Calculations on YNaSn₂S₄ (P2/m, #10) with HSE06 hybrid DFT yield a computed energy band gap of 1.35 eV.
With r2SCAN meta-GGA, we obtain for MgSi₂O₅ (Cmcm, #63) a hole effective mass m_h* harmonically averaged over directions of 2.769 m_0.
Calculations on Ta4Mo (R-3m) with DFT (PBEsol) (remark: without LO-TO splitting) yield a top zone-centre optical mode of 208 cm^-1.
With r2SCAN meta-GGA, we obtain for GaAlPSb (Pmc21) a volume of 24.5 Å3/atom.
Calculations on BaCa2Zn2Ga2 (R-3m) with vdW-DF yield a volume of 28.5 Å3/atom.
Calculations on CuMo₈ (I4/mmm, #139) with EAM (force field) yield a shear modulus (VRH average) of 111.2 GPa, an E_Hill of 286.2 GPa, a C11 of 374.2 GPa, a C12 of 145.7 GPa, a C13 of 144.2 GPa and a C33 of 401.3 GPa.
Calculations on V₂Ir₃Zn (P4/mmm, #123) (P = 1.5 GPa) with r2SCAN meta-GGA yield a volume of 13.7 Å3/atom.
With BEEF-vdW, we obtain for Mn₈Cr (I4/mmm, #139) a computed energy band gap of 0.00 eV.
With ADP (force field), we obtain for TaCu (Pm-3m, #221) a volume of 16.0 Å3/atom.
Calculations on CdGaPSe (R3m) with DFT (PBEsol) yield a conduction-band effective mass of 0.06 m_0.
With r2SCAN meta-GGA, we obtain for Pb₂GeMgTe₄ (Cmmm, #65) (P = 6 GPa) a volume of 28.1 Å3/atom.
Calculations on Cu₄GeSb₃ (Pm-3m, #221) with PET-OMAD-S (machine-learned potential) yield a C11 of 176.2 GPa, a C12 of 52.40 GPa and a C44 of -3.92 GPa.
With DFT (PBEsol), we obtain for BeAg2F4 (I-42m) a conduction-band effective mass of 0.55 m_0.
With DFT (PBEsol), we obtain for Cu2TiN2 (P-3m1) a C33 of 236.4 GPa, a C44 of 89.67 GPa, a Voigt-Reuss-Hill Poisson ratio ν_VRH of 0.291, a longitudinal wave speed c_L in a polycrystal of 6.939 km s⁻¹, a transverse acoustic velocity v_T in polycrystalline form of 3.769 km s⁻¹ and a θ_D^el of 583.1 K.
With MACE-MPA-0 (machine-learned potential), we obtain for Hf3Cr2C4N (R3m) a volume of 10.8 Å3/atom.
With r2SCAN meta-GGA, we obtain for Cd₅ZnS₂Te₄ (P3m1, #156) a C33 of 82.62 GPa, a C44 of 13.35 GPa, a Voigt-Reuss-Hill Poisson ratio ν_VRH of 0.345, a longitudinal wave speed c_L in a polycrystal of 3.547 km s⁻¹, a transverse acoustic velocity v_T in polycrystalline form of 1.726 km s⁻¹ and a θ_D^el of 184.9 K.